DFT results

Compound	Symmetry	expt.	Functional	Result
α-dibismuth triselenide	-	density = 7500 kg/m³	r2SCAN+D4	ρ 7.41 g/cm³
Bi7CoSb24Se48	P1	-	r2SCAN+rVV10	ρ 6.04 g/cm³; energy above the lowest-energy combination of other phases 40 meV/atom; E_coh per atom 3.03 eV/atom; electronic density of states at the Fermi level N(EF) 0.15 per eV per atom
C2F6	C2/m	-	r2SCAN+rVV10	ρ 2.49 g/cm³; energy above the lowest-energy combination of other phases 66 meV/atom; E_coh per atom 4.43 eV/atom
cubic Pd₃SmSe₄	Pm-3n	-	r2SCAN meta-GGA	ρ 7.54 g/cm³; energy above the lowest-energy combination of other phases 14 meV/atom; electronic density of states at the Fermi level N(EF) 0.40 per eV per atom
orthorhombic SnNi₂Pr₂	Immm	-	r2SCAN meta-GGA	ρ 7.90 g/cm³; energy above the lowest-energy combination of other phases 48 meV/atom; electronic density of states at the Fermi level N(EF) 0.67 per eV per atom
PbEr2I2	R-3m	-	HSE06+D3	ρ 8.08 g/cm³; energy above the lowest-energy combination of other phases 15 meV/atom
tetragonal AlCuOTe	P4/nmm	-	r2SCAN meta-GGA	ρ 6.15 g/cm³; energy above the lowest-energy combination of other phases 462 meV/atom; E_coh per atom 4.23 eV/atom; electronic density of states at the Fermi level N(EF) 0.23 per eV per atom
cubic Ir₂CsO₆	Fd-3m	-	r2SCAN meta-GGA	ρ 7.85 g/cm³; energy above the lowest-energy combination of other phases -52 meV/atom; E_coh per atom 4.59 eV/atom; electronic density of states at the Fermi level N(EF) 0.42 per eV per atom
tetragonal RhCeSi₃	I4mm	-	r2SCAN meta-GGA	ρ 6.22 g/cm³; energy above the lowest-energy combination of other phases -46 meV/atom; E_coh per atom 5.54 eV/atom; electronic density of states at the Fermi level N(EF) 0.41 per eV per atom
CsCl-type CoHf	-	-	r2SCAN meta-GGA	ρ 12.39 g/cm³; energy above the lowest-energy combination of other phases -169 meV/atom; E_coh per atom 5.96 eV/atom; electronic density of states at the Fermi level N(EF) 0.38 per eV per atom
orthorhombic Mn₅GeSi₂	Amm2	-	r2SCAN meta-GGA	ρ 6.41 g/cm³; energy above the lowest-energy combination of other phases 9 meV/atom; E_coh per atom 3.98 eV/atom; electronic density of states at the Fermi level N(EF) 0.33 per eV per atom
orthorhombic Al₇Ag₅Ca	Imm2	-	r2SCAN meta-GGA	ρ 5.55 g/cm³; energy above the lowest-energy combination of other phases 13 meV/atom; E_coh per atom 3.35 eV/atom; electronic density of states at the Fermi level N(EF) 0.24 per eV per atom
monoclinic Tl₂Ge₂Se₅	C2/c	density = 6 g/cm³ (Tl4Ge4S10 type, X-ray density, X-ray diffraction)	r2SCAN+rVV10	ρ 6.06 g/cm³; energy above the lowest-energy combination of other phases -15 meV/atom; E_coh per atom 3.33 eV/atom
orthorhombic Cu₂GeTe₂S	Imm2	-	r2SCAN meta-GGA	ρ 5.67 g/cm³; energy above the lowest-energy combination of other phases 57 meV/atom; E_coh per atom 3.36 eV/atom; electronic density of states at the Fermi level N(EF) 0.22 per eV per atom
B20 cobalt monosilicide	-	density = 6.6 g/cm³ (cubic)	r2SCAN meta-GGA	ρ 6.86 g/cm³; energy above the lowest-energy combination of other phases -105 meV/atom; E_coh per atom 5.18 eV/atom; electronic density of states at the Fermi level N(EF) 0.14 per eV per atom
monoclinic MnCeK₂O₄	P2/c	-	r2SCAN+U	ρ 4.53 g/cm³; energy above the lowest-energy combination of other phases 40 meV/atom
TmBi2O4I	P4/mmm	-	r2SCAN+D4	ρ 8.99 g/cm³; energy above the lowest-energy combination of other phases -46 meV/atom
Cs16SF15	Fm-3m	-	r2SCAN meta-GGA	ρ 5.05 g/cm³
tetragonal AlZn₂AgTe₄	I-42m	-	r2SCAN+rVV10	ρ 5.52 g/cm³; energy above the lowest-energy combination of other phases 5 meV/atom; E_coh per atom 3.00 eV/atom
trigonal platinum dibismuthide	P31m	PtBi2 (pyrite, Pa-3): density = 13.526 g/cm³ (298 K)	rev-vdW-DF2	ρ 12.87 g/cm³; energy above the lowest-energy combination of other phases 16 meV/atom; electronic density of states at the Fermi level N(EF) 0.33 per eV per atom
orthorhombic InLiK₂As₂	Cmce	-	r2SCAN+rVV10	ρ 3.67 g/cm³; energy above the lowest-energy combination of other phases -80 meV/atom; E_coh per atom 2.77 eV/atom
monoclinic PbBa₂GeO₅	P2₁	-	r2SCAN meta-GGA	ρ 6.58 g/cm³; energy above the lowest-energy combination of other phases 73 meV/atom; E_coh per atom 5.06 eV/atom
hexagonal Pb₂Al₆Co	P-62m	-	r2SCAN meta-GGA	ρ 6.02 g/cm³; energy above the lowest-energy combination of other phases 230 meV/atom; E_coh per atom 3.49 eV/atom; electronic density of states at the Fermi level N(EF) 0.38 per eV per atom
monoclinic Nb₁₅CaC₈	Cm	-	r2SCAN meta-GGA	ρ 7.35 g/cm³; energy above the lowest-energy combination of other phases 121 meV/atom; E_coh per atom 7.10 eV/atom; electronic density of states at the Fermi level N(EF) 0.46 per eV per atom
L12 Rh₃Ta	-	-	r2SCAN meta-GGA	ρ 14.10 g/cm³; energy above the lowest-energy combination of other phases -104 meV/atom; E_coh per atom 6.69 eV/atom; electronic density of states at the Fermi level N(EF) 0.47 per eV per atom
CaNi7Al16O32	Cm	-	r2SCAN+U	ρ 4.30 g/cm³; energy above the lowest-energy combination of other phases 69 meV/atom
hexagonal SnRuSc	P-62m	-	r2SCAN meta-GGA	ρ 7.90 g/cm³; energy above the lowest-energy combination of other phases 89 meV/atom; E_coh per atom 5.07 eV/atom; electronic density of states at the Fermi level N(EF) 0.56 per eV per atom
A-site-ordered perovskite calcium copper ruthenate	-	-	r2SCAN meta-GGA	ρ 6.75 g/cm³; energy above the lowest-energy combination of other phases 5 meV/atom; E_coh per atom 4.93 eV/atom; electronic density of states at the Fermi level N(EF) 0.31 per eV per atom
monoclinic V₇NiCu₈O₃₂	Cm	-	r2SCAN+U+rVV10	ρ 4.71 g/cm³; energy above the lowest-energy combination of other phases 175 meV/atom
Cs7Fe4F15	P21/c	-	r2SCAN+U	ρ 4.65 g/cm³; energy above the lowest-energy combination of other phases 9 meV/atom
tetragonal GaZn₃Y	I4mm	-	r2SCAN+rVV10	ρ 6.71 g/cm³; energy above the lowest-energy combination of other phases 10 meV/atom; E_coh per atom 2.95 eV/atom; electronic density of states at the Fermi level N(EF) 0.33 per eV per atom
monoclinic VMnLa₂O₆	P2₁/c	-	r2SCAN meta-GGA	ρ 6.46 g/cm³; energy above the lowest-energy combination of other phases 18 meV/atom; E_coh per atom 6.41 eV/atom